Simulation summary

Within HSE06 on r2SCAN geometries, an O atom (bonded to 2 In and 2 Zn; 3.20 Å from the defect) at an O vacancy (charge +2; the missing O was bonded to 1 In and 2 Ga; nearest metals Ga at 2.1 Å, In at 2.2 Å, Ga at 2.4 Å, Zn at 3.0 Å and Ga at 3.0 Å) in amorphous InGaZnO4 (cooled at 270 K/ps) (remark: such values missed their lab check; a learned potential made the glass; includes a lasting rearrangement of the glass) is found to have a C_Q(¹⁷O) of 1.59 MHz.